Simulation summary

Cr1 Cu2 Na2 Te4 in #12 was studied in r²SCAN, where its N(E<sub>F</sub>) with SOC equals 0.28 per eV per atom. Ba1 Co1 F6 Zn1 in #15 was studied in r2SCAN+U, where its F 2p orbital occupancy per atom equals 5.8 and its barycentre of the filled part of the F 2p band referenced to the valence band edge E<sub>v</sub> equals -3.83 eV. Pd1 Se4 Y5 in #12 was studied in r²SCAN, where its modulus of elasticity in shear equals 40.5 GPa, its modulus of elasticity in tension equals 103 GPa, its Poisson ratio (ν) equals 0.27, its ρ equals 5.94 g/cm3, its bulk modulus under hydrostatic loading equals 73.8 GPa and its elastic anisotropy (universal index) equals 0.83. Within r²SCAN, O6 Pt1 Sr2 Zn1 in #148 is found to have an Im ε<sub>inter</sub> at ħω = 3 eV of 1.2 and an Im ε<sub>inter</sub> at ħω = 5 eV of 3.9. Mn2Co2RhIrAl2 in P-4m2 was studied in r²SCAN, where its formation energy from the elements equals -0.57 eV per atom. Al3 La3 Si2 in #63 was studied in r²SCAN, where its NN Al–Si separation equals 2.48 Å, its NN La–Al separation equals 3.12 Å and its NN La–Si separation equals 3.15 Å. Within r²SCAN, Mg1 Sr3 Zn1 in #63 is found to have a bare conduction-electron plasma energy E<sub>p</sub> of 3.38 eV, a lowest principal unscreened plasma frequency of 2.87 eV, an energy of the lowest plasmon mode of 8.65 eV, a negative of the ratio of the real to the imaginary part of the permittivity at 633 nm of 1.2, a total solar absorptance of an opaque surface of 34 % and a daylight transmission at 10 nm thickness of 53 %. Ag1 Au1 In2 Pd2 Zr2 in #115 was studied in r²SCAN (remark: metallic, and in good metals electrons carry most of the heat), where its Pugh's ratio B/G equals 5.01, its longitudinal acoustic velocity equals 4.10 km/s, its shear sound velocity equals 1.63 km/s, its mean acoustic wave velocity equals 1.84 km/s, its Debye temp. equals 207 K and its minimum lattice thermal conductivity equals 0.58 W m⁻¹ K⁻¹.